First-principles data

Within MACE-MPA-0 (machine-learned potential), triclinic C₁₂H₁₀AgN₁₂ (P1̄, triclinic) (remark: doubtful: it includes the strain energy of another functional's geometry) is found to have a formation energy from the elements of 0.0 eV per atom. Within DFT-PBEsol, WTi$_2$IrO$_8$ (Cmm2, no. 35) is found to have a mean atomic volume of 11 Å^3/atom.